monoclinic Sc₃Hf₂N₄ (C2/m) by r²SCAN → density 7.89 g/cm³, energy above competing phases 76 meV/atom, cohesive energy 6.75 eV/atom, states at Fermi level 0.31 per eV per atom